Computed values

gaseous Ir(OMe), name: methoxoiridium / CCSD(T)//ωB97X-D3(BJ) (remark: not checked against measurements; not a one-electron transition, so may not be a spectrum's first strong band) / vertical ionization energy 8.38 eV
gaseous SnMe(OH), name: hydroxo(methyl)tin / ωB97M-V//ωB97X-D3(BJ) (remark: not checked against measurements) / vertical ionization energy 8.49 eV / adiabatic ionization energy 8.23 eV / vertical electron affinity 0.44 eV / adiabatic electron affinity 0.59 eV / anion vertical detachment energy 0.67 eV
gaseous AlCl2(AsH3), name: (arsine)dichloroaluminium / ωB97M-V//ωB97X-D3(BJ) (remark: not checked against measurements) / vertical ionization energy 7.35 eV / adiabatic ionization energy 6.22 eV / vertical electron affinity 1.23 eV / adiabatic electron affinity (the anion is in loosely held pieces) 2.22 eV / anion vertical detachment energy (the anion is in loosely held pieces) 2.96 eV
gaseous CoI(CO)3, name: tricarbonyliodocobalt / B2GP-PLYP-D3(BJ)//ωB97X-D3(BJ) (remark: not checked against measurements; a ground state's spin is unsure) / vertical ionization energy 8.44 eV / adiabatic ionization energy 8.66 eV